Calculated properties

Ta2MoAlN2 in P4/nmm, #129, neutral Al monovacancy, 48 atoms per supercell
functional: PBEsol
average DOS within approximately ±0.4 eV of the Fermi level: 0.292 states/eV per atom

CaZn3In4N4 in I4mm
functional: r2SCAN
remark: doubtful
average DOS within approximately ±0.4 eV of the Fermi level: 0.390 states/eV per atom

Ti2Mn2Ir2GaSi in P-4m2, #115
functional: PBEsol
average DOS within approximately ±0.4 eV of the Fermi level: 0.732 states/eV per atom
spin polarization around the Fermi energy: -36.68 %
maximum atom-resolved spin moment: 0.423 μB

Sc4Ir2Pt in R-3m
functional: mTASK
average DOS within approximately ±0.4 eV of the Fermi level: 0.456 states/eV per atom